Calculated properties

At the DFT (r2SCAN) level, ZrTa2N (I4/mmm) shows a shear modulus μ of 105 GPa and an elastic modulus (E) of 273 GPa.